Task: estimate the optB88-vdW//r2SCAN+rVV10 result for the reaction O-H* + ZnEt2 → O-ZnEt* + C2H6 (ZnEt2 = diethylzinc) on amorphous HfO2 with 6.7 OH per nm² (1.19 nm² cell) (remark: not checked against measurements; one patch of a glass that a learned potential made).
Answer: reaction energy (from the separated reactants to the adsorbed products) -2.09 eV, reaction energy (from the separated reactants to the separated products) -1.78 eV, reaction energy (from the separated reactants to the separated products, with the surface annealed) -1.88 eV and desorption energy of the gaseous product 0.30 eV

Q: What does r2SCAN+rVV10 give for the reaction Ru(EtCp)2 → C14H17Ru* + H* (by C-H scission, on the surface's metal atoms; Ru(EtCp)2 = bis(ethylcyclopentadienyl)ruthenium) on (110)-oriented W with a (2×1) superstructure of O in threefold hollows (one O per two surface W atoms) (1.13 nm² supercell) (remark: not checked against measurements)?
A: The reaction energy (from the separated reactants to the adsorbed products) is -1.48 eV.

Q: What does r2SCAN+rVV10 give for the reaction O-[C4H12NSi]* + MoCl5 → O-MoCl4* + [C4H12NSi]Cl at a full inhibitor layer of bis(dimethylamino)dimethylsilane (bound by SiMe2(NMe2)2 + H* → SiC4H12N* + C2H7N; 2.0 per nm²), less one molecule per cell, on amorphous MoO3 with an OH density of 4.1 nm⁻², as a model of native Mo oxide (1.46 nm² supercell) (remark: not checked against measurements; one patch of a glass that a learned potential made)?
A: The reaction energy (from the separated reactants to the adsorbed products) is -0.48 eV and the reaction energy (from the separated reactants to the separated products) is 0.27 eV.

Q: What does RPBE//r2SCAN+rVV10 give for the reaction C8H20NSi* → CH2* + C7H18NSi* at a full inhibitor layer of butyl(dimethylamino)dimethylsilane (bound by SiMe2(nBu)(NMe2) → SiC8H20N* + ½ H2; 1.9 per nm²) on bare (0001) face of ruthenium (1.57 nm² supercell) (remark: r2SCAN+rVV10 missed its lab check on layers' densities and losses; the products may lie far above their lowest places)?
A: The reaction energy (to the adsorbed products) is 0.30 eV.

Task: estimate the r2SCAN+rVV10 result for the reaction [C4H9S]* + TiI4 → I* + [C4H9S]TiI3* at a full inhibitor layer of butanethiol (bound by BuSH → C4H9S* + ½ H2; 5.6 per nm²), less one molecule per cell, on pristine (100) surface of TiN (1.78 nm² supercell) (remark: not checked against measurements; in the adsorbed product the ligand only bridges to the surface; other bonds change too; the reference layer relaxed to a lower form).
Answer: reaction energy (from the separated reactants to the adsorbed products) 0.55 eV

Task: estimate the HSE06-D3(BJ)//r2SCAN+rVV10 result for the reaction O-H* + Hf(MeCp)2Me(OMe) → O-Hf(MeCp)2Me* + MeOH (Hf(MeCp)2Me(OMe) = methoxo(methyl)bis(methylcyclopentadienyl)hafnium) on dried amorphous SiO2 with 1.4 × 10¹⁴ free OH/cm² and strained, exposed surface Si (1.45 nm² supercell) (remark: not checked against measurements; one patch of a glass that a learned potential made; the gaseous product is hardly bound there; the slab has a lower form).
Answer: reaction energy (from the separated reactants to the adsorbed products) -1.06 eV

Q: What does rev-vdW-DF2//r2SCAN+rVV10 give for the reaction Hf(NMe2)4 → HfC6H18N3* + C2H6N* (Hf(NMe2)4 = tetrakis(dimethylamido)hafnium) at a full inhibitor layer of aniline (bound by aniline → C6H6N* + ½ H2; 3.9 per nm²), less one molecule per cell, on Mo(110), with half a layer of O in threefold hollows (2×1) (1.82 nm² cell) (remark: not checked against measurements; the inhibitors move aside, over an unknown barrier)?
A: The reaction energy (from the separated reactants to the adsorbed products) is 0.29 eV.

Task: estimate the HSE06-D3(BJ)//r2SCAN+rVV10 result for the reaction O-[C3H9Si]* + Hf(NMe2)4 → O-Hf(NMe2)3* + [C3H9Si]NMe2 (Hf(NMe2)4 = tetrakis(dimethylamido)hafnium) at a full inhibitor layer of (dimethylamino)trimethylsilane (bound by SiMe3(NMe2) + H* → SiC3H9* + C2H7N; 3.3 per nm²), less one molecule per cell, on Si0.5Ge0.5(100) with OH on the Si end and H on the Ge end of each dimer, placed on alternate sides of the row (1.22 nm² supercell) (remark: not checked against measurements; one random arrangement of the alloy).
Answer: reaction energy (from the separated reactants to the adsorbed products) 0.50 eV and reaction energy (from the separated reactants to the separated products) -0.33 eV

Task: estimate the r2SCAN+rVV10 result for the reaction Mn(EtCp)2 → Mn(EtCp)* + EtCp* (Mn(EtCp)2 = bis(ethylcyclopentadienyl)manganese) on bare (111) face of copper (0.88 nm² supercell) (remark: not checked against measurements; the gas's spin state is unsure).
Answer: reaction energy (from the separated reactants to the adsorbed products) -2.70 eV

Q: What does r2SCAN+rVV10 give for the reaction Mo(PhEt)(PhEt·H)* + H2 → MoH(PhEt)* + PhEt·H2 on a-Al2O3 at 7.2 OH nm⁻² with surface-bound O-Mo(PhEt)(PhEt·H)* from the bis(ethylbenzene)molybdenum + O-H* step that moves H onto a PhEt ring (2.22 nm² supercell) (remark: not checked against measurements; one patch of a glass that a learned potential made; the slab has a lower form)?
A: The reaction energy (from the separated reactants to the adsorbed products) is 0.59 eV, the reaction energy (from the separated reactants to the separated products) is 1.83 eV and the desorption energy of the gaseous product is 1.24 eV.

Q: What does r2SCAN+rVV10 give for the reaction [C4H9S]* + MoO2Cl2 → Cl* + [C4H9S]MoO2Cl at a full inhibitor layer of butanethiol (bound by BuSH + OH* → C4H9S* + H2O; 5.7 per nm²), less one molecule per cell, on OH-terminated wz-CoO(0001), 5.7 bridge-bonded OH per nm², a model for cobalt's native oxide (1.40 nm² supercell) (remark: not checked against measurements; its electronic state is in doubt; other bonds change too)?
A: The reaction energy (from the separated reactants to the adsorbed products) is -0.75 eV.